Computed values

r²SCAN run on Cu2Ca3Si2 (space group C2/m), substrate: Si(001) finished: misfit strain for the best simple lattice match to Si(001) = 11.6 %